First-principles data

## ordered PdGe₀.₅Si₀.₅ (No. 26)
DFT-PBEsol results
ΔHf: -0.6 eV/atom

## NaLiTaNbO₆ (No. 146)
DFT (LDA) results
ΔHf: -2.9 eV/atom

## ZrMoS₄ (No. 59)
MACE-MPA-0 (machine-learned potential) results
remark: doubtful: it includes the strain energy of another functional's geometry
ΔHf: -1.0 eV/atom

## tarbuttite (HZn₂PO₅)
DFT-r2SCAN results
remark: doubtful: it includes the strain energy of another functional's geometry
ΔHf: -1.9 eV/atom